DFT results

- MnAsSe4 (space group C2/m), at 600 K: r²SCAN+rVV10 cutoff frequency for 50% of the phonon heat transport in 100 nm grains 65 1/cm, cutoff frequency for 90% of the phonon heat transport in 100 nm grains 122 1/cm
- SrPtO3 (space group Cmcm), at 600 K: r2SCAN meta-GGA cutoff frequency for 50% of the phonon heat transport in 100 nm grains 122 1/cm, cutoff frequency for 90% of the phonon heat transport in 100 nm grains 378 1/cm